With hybrid DFT (HSE06), we obtain for Ag3Ni3PtO8 (space group C2/m) a theoretical single-spin-channel band gap of 2.61 eV.